{"formula": "MoTe3O12", "sg": "No. 4", "xc": "r²SCAN+rVV10", "net magnetization [μ_B/atom]": 0.00}
{"formula": "VRu3Ir3", "sg": "No. 176", "xc": "DFT (r2SCAN)", "formation enthalpy [eV atom⁻¹]": -0.28}
{"formula": "Ti4WC4N", "sg": "No. 12", "case": "single copper impurity atom", "xc": "DFT (r2SCAN)", "solution energy of Cu relative to its pure element [eV]": 2.81, "Cu dissolution enthalpy under solute-saturated conditions [eV]": 2.81, "lattice volume change per dissolved copper atom [Å^3]": 8.9, "ΔH_sol(saturation) − ΔH_sol(elemental reference) [eV]": 0.00}
{"formula": "Ni3Cu", "sg": "No. 139", "xc": "DFT (r2SCAN)", "ρ [g/cm^3]": 9.29, "energy above the convex hull of competing phases [meV/atom]": 41, "E_coh [eV atom⁻¹]": 4.42, "N(E_F) [per eV per atom]": 0.84}
{"formula": "CsGdZnSe3", "sg": "Cmcm", "xc": "r²SCAN+rVV10", "formation enthalpy [eV atom⁻¹]": -1.64}
{"formula": "FeAl2SiN4", "sg": "No. 31", "xc": "DFT (r2SCAN)", "volume [Å3/atom]": 10.4}
{"formula": "Sc5Ir3", "sg": "No. 130", "xc": "DFT (r2SCAN)", "volume [Å3/atom]": 19.3}
{"formula": "La2InSbN2", "sg": "No. 160", "xc": "hybrid DFT (HSE06)", "volume [Å3/atom]": 23.9}
{"formula": "Pt2CuB", "sg": "No. 63", "case": "(130) surface plane", "xc": "DFT (r2SCAN)", "WF [eV]": 5.30}
{"formula": "orthorhombic antiperovskite Ca3AsN", "xc": "DFT (r2SCAN)", "elastic shear modulus [GPa]": 50, "Young's modulus of elasticity [GPa]": 119}
{"formula": "NaLiS3", "sg": "No. 2", "xc": "DFT (r2SCAN)", "net magnetization [μ_B/atom]": 0.00}
{"formula": "Li2VF6", "sg": "R-3", "xc": "r²SCAN+rVV10", "volume [Å3/atom]": 10.2}
{"formula": "β-Nb2N", "sg": "P-31m", "xc": "DFT (PBEsol)", "net magnetization [μ_B/atom]": 0.00}
{"formula": "Nd7B8C8Te2SeS2", "sg": "No. 1", "xc": "r²SCAN+rVV10", "elastic shear modulus [GPa]": 75, "Young's modulus of elasticity [GPa]": 185}
{"formula": "ReGaSi", "sg": "Fdd2", "xc": "hybrid DFT (HSE06)", "calculated minimum direct band gap [eV]": 1.08, "calculated E_g^SOC [eV]": 0.78}
{"formula": "Pd5Cd", "sg": "No. 12", "xc": "DFT (LDA)", "ρ [g/cm^3]": 12.14, "energy above the convex hull of competing phases [meV/atom]": 15, "N(E_F) [per eV per atom]": 1.42}